Crystal; Space group; Functional; Mean first-shell distance at the Br site [Å]
cesium tetrabromomercurate(II); P21; DFT (PBEsol); 2.627